Simulation summary

Q: What does r2SCAN+D4 give for Tl2Te5 [I4/m]?
A: The lowest zone-center optical phonon frequency (negative if imaginary) is 24.44 1/cm.

Experimentally, LaH3 (Fm-3m) has an optical gap of 1.87 eV.
Task: estimate the DFT-r2SCAN result for cubic lanthanum trihydride (remark: doubtful: the gap is so narrow that the bands may be crossed or inverted).
Answer: calculated minimum direct energy gap 0.277 eV

Q: What does B3LYP give for monoclinic ordered Ge0.25Si0.75O2 [C2] (ε_[001] = -3%, uniaxial)?
A: The calculated bandgap energy is 6.9 eV.

Task: estimate the DFT-PBEsol result for Tl2CS [R-3m].
Answer: density ρ 10.09 g cm⁻³, nearest-neighbor distance averaged over all atoms 2.586 angstrom, a 3.690 angstrom, cell parameter along the c axis 18.97 angstrom and avg. NN distance at the Tl site (3 neighbors) 2.511 angstrom

Q: What does DFT-PBEsol give for HfSn3Se8 [I-42m]?
A: The E_f is -0.4 eV atom⁻¹.

Q: What does DFT-PBE give for Al5InWO12 [P1] (+1% biaxial strain in the (001) plane)?
A: The m_h* (harmonic average over directions) is 3.141 m_e, the strain energy is 1.622 meV atom⁻¹ and the average in-plane stress (σ_xx + σ_yy)/2 (tensile > 0) is 2.765 GPa.

Q: What does GFN1-xTB (tight binding) give for monoclinic Ni3IrSi4 [Pm] (remark: doubtful: it relaxed to a cell whose proportions differ from the given one's by over 8%)?
A: The lowest zone-center optical phonon frequency (negative if imaginary) is 79.25 1/cm.

Q: What does HSE03 give for trigonal ordered CuIn0.5Ga0.5O2 [P-3m1] ((10-10) biaxial strain, ε = +1.6%)?
A: The calculated bandgap energy is 1.3 eV.